Computed values

SnAuPd3 (C2/c, No. 15) was studied in DFT (r2SCAN), where its electrons per atom (filled shells, Sn 5p) equals 2.6 and its band centre from the Fermi level (filled shells, Sn 5p) equals -4.21 eV. Within r²SCAN+rVV10, C16H15NOS (Cc, No. 9) is found to have an electrons per atom (filled shells, N 2p) of 3.4, a band centre from the valence band top (filled shells, N 2p) of -5.02 eV, an electrons per atom (filled shells, S 3p) of 3.8 and a band centre from the valence band top (filled shells, S 3p) of -3.21 eV. SnFeSr2O6 (Fm-3m, No. 225) was studied in r²SCAN+U, where its electrons per atom (filled shells, Fe 3d) equals 5.6, its band centre from the Fermi level (filled shells, Fe 3d) equals -5.97 eV, its electrons per atom (filled shells, Sn 5s) equals 0.6, its band centre from the Fermi level (filled shells, Sn 5s) equals -7.29 eV, its electrons per atom (filled shells, Sn 5p) equals 0.9 and its band centre from the Fermi level (filled shells, Sn 5p) equals -4.42 eV. Within DFT (r2SCAN), Al2PdTi3 (Cmmm, No. 65) is found to have an electrons per atom (filled shells, Ti 3d) of 2.9, a band centre from the Fermi level (filled shells, Ti 3d) of -1.65 eV, an electrons per atom (filled shells, Pd 4d) of 9.2, a band centre from the Fermi level (filled shells, Pd 4d) of -3.84 eV, an electrons per atom (filled shells, Al 3p) of 2.5 and a band centre from the Fermi level (filled shells, Al 3p) of -2.90 eV.